Simulation summary

We ran r²SCAN on PbGe2Se3 (Cmcm) (remark: doubtful: the cell and its end members may not have kept one structure) and found that its mixing enthalpy with respect to P63/mmc PbSe and P63/mmc GeSe is 21.10 meV atom⁻¹. When PbGe5Se6 (P-62m) is calculated with optPBE-vdW (remark: doubtful: it includes the strain energy of another functional's geometry), the mixing enthalpy with respect to P63/mmc PbSe and P63/mmc GeSe is 11.54 meV atom⁻¹.